Within HSE06 on r2SCAN geometries, an In atom (neighbours O at 2.02, 2.06, 2.07 and 2.08 Å; nearest metal In at 3.14 Å; 3.05 Å from the defect) at an O vacancy holding one H (charge 0; as H on metal; the missing O was bonded to 3 In; nearest metals In at 2.1 Å, In at 2.1 Å, In at 3.1 Å, In at 3.7 Å and Ga at 3.7 Å) in amorphous In-Ga-Zn-O (In:Ga:Zn = 10:1:1) (remark: a learned potential made the glass; it may ionize in a larger cell; this form is never the stable one in HSE06) is found to have a s-orbital spin population in the atom's PAW sphere of 0.014 electrons, a l = 1 projected spin population in the atom's PAW augmentation sphere of 0.008 electrons and a n_d↑ − n_d↓ in the atom's PAW sphere of 0.001 electrons.

Within rev-vdW-DF2, the band of the bend of SiH bonded to three C (mixed with the motion of the slab's own bonds; skeletal bend at C bonded to four Si; the 3rd highest in wavenumber of 3 such; one mode per cell) at the reacting site after the step SiH4(g) → SiH3* + H* (at two bonded surface atoms (bare Si and bare C)) on otherwise H-covered 4H-SiC(11-20) (1.1 nm² cell) (remark: the product may have lower forms; less sure, as it couples to atoms that were held) is found to have a harmonic frequency of 711 cm-1.

a free-standing (10-10) film of 3 cation layers cut from wurtzite (P63mc) AlN (bare) was studied in one-shot HSE06 on r2SCAN+rVV10 orbitals and geometries (remark: not checked against measurements; it may have no barrier to the lower form; only metastable; the k-mesh can miss a band edge), where its mean ionization potential (IP) of the top and bottom surfaces equals 6.49 eV, its electron affinity averaged over both surfaces equals 2.67 eV and its theoretical bandgap energy (counting any surface states) equals 3.8 eV.

Within rev-vdW-DF2, AlHF* on Al-terminated Al3Ta(110) is found to have a net Bader charge of the adsorbate of -0.35 e, a Δφ on adsorption at 1.4 nm² per adsorbate of 0.19 eV and an upper end of the adsorbate's harmonic vibrational spectrum of 1852 cm-1.

Within r2SCAN+rVV10, hydroxylated anatase TiO2(001), with 4.7 terminal OH per nm², after replacing 0.8 OH per nm² by Cl (1.28 nm² cell) (remark: a rebuilt layer, which a real surface needn't reach) is found to have a shift of the vacuum level from the unmodified surface, relative to the potential deep in the slab of 0.29 eV.

gaseous RuH2(CO)4 was studied in PBE0-D3(BJ), where its r(Ru-H) between the central atom and the ligand equals 1.634 Å, its min. d(Ru-C) (central atom–ligand) equals 1.930 Å, its longest Ru–C distance from central atom to ligand equals 1.964 Å, its IAO charge on the central Ru equals 0.49 e and its Bader partial charge on the Ru centre equals 0.75 e.

Within rev-vdW-DF2//r2SCAN+rVV10, the reaction MoO2Cl2 → MoO2Cl2* (between the inhibitors) at a full inhibitor layer of butanoic acid (bound by nPrCOOH → C4H7O* + O* + ½ H2; 3.9 per nm²) on pristine Mo(110) (1.54 nm² surface unit cell) (remark: not checked against measurements; the inhibitors move aside, over an unknown barrier) is found to have a reaction energy with the products still adsorbed, referenced to the separated reactants of -1.80 eV.

Within r2SCAN-D4//ωB97X-D3(BJ), the product complex of the gas-phase reaction MoOF4 + Si(NH2)3 → MoF4 + Si(O)(NH2)3 (doublet; second reactant: a molecular model of a K centre, which is a threefold Si with an unpaired electron; surface modeled: silicon nitride) (remark: not checked against measurements) is found to have an enthalpy relative to the separated reactants at 298 K of -297.2 kJ/mol.

The reaction Si-O + HF → Si-F + H-O of one molecule with one Si-O bond in Si2N2O with an amorphous structure (scissile bond of 1.63 Å chosen to give a low-energy transition structure, attacked Si center bearing 3 O and 1 N, departing O 2-fold coordinated by Si with a bond angle of 122°) was studied in transition-state theory on r2SCAN+rVV10 (remark: not checked against measurements; a learned potential made the glass; the attacked bond doesn't fully break; no tunnelling or back reaction), where its log10 of the frequency factor in s⁻¹ at 25 °C, zero-point term included equals 13.6, its log₁₀ k (k in s⁻¹, from the reactant complex, 400 °C) equals 6.2, its base-10 logarithm of the per-bond reaction rate in s⁻¹ under equilibrium with the gas phase (p = 1 bar, T = 400 °C) equals 3.6, its log10 of the frequency factor in s⁻¹ at 400 °C, zero-point term included equals 12.9, its log₁₀ k (k in s⁻¹, from the reactant complex, 900 °C) equals 8.8 and its base-10 logarithm of the per-bond reaction rate in s⁻¹ under equilibrium with the gas phase (p = 1 bar, T = 900 °C) equals 4.5.

Within CCSD(T)//ωB97X-D3(BJ), the gas-phase bond fission of SiHClI2 yielding SiClI2 + H (remark: not checked against measurements) is found to have a bond dissociation energy at 0 K of 3.66 eV.

a wurtzite Al0.67Sc0.33N(0001) film sandwiched between Ti-terminated TiN(111) electrodes under short-circuit conditions (8 cation planes thick, ordered alloy with zigzag chains of the rarer cation, rock-salt TiN strained to fit the film, abrupt single-domain model, with 1 N added for each outermost cation at its top interface, polarized toward the top interface) was studied in LDA on r2SCAN+rVV10 geometries (remark: not checked against measurements; the electrode is strained by up to 5.6%; includes any change in the interface's reconstruction), where its uncorrected reaction energy for N uptake by the stoichiometric interface from N2 at 0 K equals -2.85 eV per N added.

Within PBEsol on rescaled r2SCAN geometries (VASP), substitutional S solute on the As site at a coherent (111) twin boundary in GaAs (gallium arsenide) (F-43m) (rotation-type twin, net charge +1, vs. the equivalent bulk site on whichever side of the polar fault is lower in energy) (remark: not checked against measurements; uncertain by about 0.005 eV from the potential step across the fault) is found to have a site energy ΔE in a hexagonal (h) stacking environment, 1.2 Å from the centre of the planar defect towards the cation-terminated face of -0.022 eV and a segregation energy E_seg (negative if favorable) in locally cubic stacking, 2.1 Å from the fault center on the anion-face side of -0.006 eV.

An O atom (bonded to 1 In, 1 Ga and 2 Zn; 3.56 Å from the defect) at an O vacancy holding one H (charge -1; as H on metal; the missing O was bonded to 3 In; nearest metals In at 1.9 Å, In at 2.0 Å, In at 2.2 Å, Zn at 3.0 Å and In at 3.1 Å) in glassy InGaZnO4 was studied in DFT-r2SCAN (remark: not checked against measurements; a learned potential made the glass; it may ionize in a larger cell; metals trap two of the electrons, and in HSE06 such forms are almost never as stable as charge +1; without the cell's charged background, about 0.2 eV higher per unit of positive charge; with the core hole its sign may differ), where its initial-state oxygen 1s core-electron binding energy minus its mean value in the film without defects equals 0.45 eV and its initial-state ΔBE(O 1s) vs. the same atom without the defect equals -0.45 eV.

Within scalar-relativistic MP2, an isolated system of one neutral oxygen atom and one neutral thallium atom (lowest electronic state found, head-on collision, vs. center-of-mass energy) (remark: not checked against measurements) is found to have an apsis of the collision at 1000 eV of 0.503 Å and an apsis of the collision at 3000 eV of 0.3384 Å.

interstitial O in amorphous In-Ga-Zn-O with an In:Ga:Zn atomic ratio of 4:1:1 (O_a–O_b peroxo species when q = 0, r(O_a–In) = 2.15, 2.37 Å, r(O_b–In) = 2.15, 2.28, 2.38 Å) was studied in DFT-r2SCAN (remark: a learned potential made the glass; not checked against measurements, and a related check on crystals missed; a single hole may be bound too weakly; one site in one model), where its transition level ε(0/−1) measured down from the CBM equals 0.09 eV, its transition level ε(−1/−2) measured down from the CBM equals 0.67 eV, its transition level ε(0/−1) measured from the VBM equals 1.04 eV and its transition level ε(−1/−2) measured from the VBM equals 0.46 eV.

The reaction H* + H* → H2(g) (recombinative desorption) at the two atoms of one dimer (Si-H and Si-H) on Si0.25Ge0.75(001) 2×1, H-covered, strained to Si, −3.0% (surface cell area 2.36 nm²) was studied in r2SCAN+rVV10 (remark: not checked against measurements; one random arrangement of the alloy), where its ΔE to the non-interacting products (reaction energy) equals 2.17 eV, its E_rxn, adsorbed final state, no desorption equals 2.12 eV and its product desorption energy equals 0.05 eV.

Within r2SCAN on HSE06 geometries, the (B_Si–V_Si) defect complex in diamond cubic silicon (Fd-3m) (charge 0, spin 1/2, about Cs symmetry, nucleus: Si with 4 Si at 2.34 to 2.38 Å, 5.94 Å from the atom with the most spin, mean of 2 alike) (remark: the isotropic part lacks core polarization) is found to have a ²⁹Si isotropic hyperfine coupling constant of -21.6 MHz and an axial component b of the ²⁹Si hyperfine tensor (A∥ = a + 2b) of -3.46 MHz.

A surface Co atom (bonded to 7 Si, and to Ta of the adsorbate; 0.2 Å below the adsorbate-free surface's top heavy atom) beside reacted Ta(NMe2)5 (split into C8H24N4Ta (on Co and Si) and C2H6N (on Si)) on clean Si-Co-Si trilayer-terminated CoSi2(111) (0.91 nm⁻² coverage) was studied in r2SCAN ΔSCF on r2SCAN+rVV10 geometries (remark: its lab check passed, but had no case like this; other products may be lower), where its Co 2p3/2 binding energy shift relative to the substrate peak equals -0.01 eV, its Co 2p3/2 CLS in the initial-state approximation, relative to the substrate peak equals 0.12 eV and its Co 2p3/2 XPS shift due to final-state effects, measured from the substrate's own peak equals -0.13 eV.

Within optB88-vdW on rev-vdW-DF2 geometries, an ordered monolayer of the phosphonic acid C18H39O3P (R-PO(OH)2 → RPO3H* + H*, R = octadecyl, H* on a surface anion) on bare rutile SnO2(110) (2-molecule cell, 4.66 molecules/nm²) (remark: not checked against measurements; sensitive to the slab's thickness; not every molecule is bonded to the surface; protons moved, so the layer isn't quite the equation's product) is found to have a reaction energy per molecule relative to the uncoated surface and gas-phase molecules (negative = favorable) of -4.76 eV.

Within r2SCAN+rVV10, the removal of one surface atom as PtCl4(g) on Pt(110) + 9.2 Cl/nm² (adsorbed on the bare surface) (surface unit cell of 0.87 nm²) (remark: not checked against measurements; an upper bound; its electronic state is in doubt) is found to have an E_rem, lowest value among the sites found, any ligands sourced from the surface of 4.70 eV.

NO/TiN(100), N/Ti-terminated surface (1.07 nm² surface supercell) was studied in RPBE//rev-vdW-DF2 (remark: not checked against measurements; a forced packing, past saturation), where its adsorption energy per adsorbate averaged over the adlayer, 17.7 per square nanometre, negative if bound equals -0.34 eV.

Within transition-state theory on r2SCAN+rVV10, H2 adsorbed on amorphous SiO2 slab with a coverage of 4.1 OH nm⁻², holding the O-Ru(PhEt)(Et-chd·H)* complex from addition of Ru(PhEt)(Et-chd) to O-H* (surface cell area 1.45 nm², p = 10 Pa) (remark: not checked against measurements; one patch of a glass that a learned potential made; the precursor's own reaction is doubtful; the slab has a lower form) is found to have a log10(equilibrium coverage) of the molecularly adsorbed species at 250 °C, as a fraction of sites and with reactions neglected of -8.1.

Within ωB97M-V//ωB97X-D3(BJ), the O⁻ + SbBr dissociation channel of isolated SbOBr⁻ (remark: not checked against measurements) is found to have a fragmentation energy at 0 K of 4.86 eV.

the second intermediate in the aqueous cleavage of the Si-F bond of Si(OH)3-F by water (helped by NH4⁺) (3 further explicit waters, etchant at 1 mol/L, associative path; at this point: adduct) was studied in B3LYP-D4/C-PCM, where its Si(central)–F(leaving) bond length equals 1.733 Å.